Calculated properties

HSE06 predicts that KC (Immm) has a density of 1.605 g/cm³, a mean distance to the nearest neighbour of 2.131 Å, a lattice constant b of 6.029 Å, a lattice constant c of 7.338 Å and a mean distance from the K site to its 6 nearest neighbours of 3.057 Å. When KC (I41/acd) is measured, the density is 1.62 g/cm³ (X-ray).
r2SCAN predicts that TiNb3CN2 (Imm2) has a density of 7.307 g/cm³, a mean distance to the nearest neighbour of 2.121 Å, a lattice constant a of 4.378 Å, a lattice constant b of 4.405 Å, a lattice constant c of 8.640 Å and a mean distance from the Ti site to its 4 nearest neighbours of 2.149 Å.
r2SCAN predicts that Sn3Co2Ge (Pn-3m) has a density of 8.297 g/cm³, a mean distance to the nearest neighbour of 2.609 Å, a lattice constant a of 6.026 Å, a mean distance from Sn to its 4 nearest neighbours of 2.609 Å and a mean distance from Ge to its 4 nearest neighbours of 2.609 Å.
PBEsol predicts that Co2W (Immm) has a density of 14.10 g/cm³, a mean distance to the nearest neighbour of 2.518 Å, a lattice constant a of 2.607 Å, a lattice constant b of 3.536 Å, a lattice constant c of 7.712 Å and a mean distance from the Co site to its 12 nearest neighbours of 2.557 Å.